Computed values

We ran rev-vdW-DF2 on a stepped Rh(211) slab with one Hf-for-Rh substitution in its topmost atomic plane and found that its height of Hf above the clean surface's top atoms is 0.10 Å, its displacement of Hf from the lattice site is 0.16 Å, its distance from Hf to the nearest Rh is 2.60 Å, its Bader charge of Hf is 1.42 e and its largest displacement of a host atom is 0.06 Å.